Simulation summary

When Sn2ZnCdN4 in I-4 is calculated with r2SCAN+rVV10, the incompressibility is 146 GPa.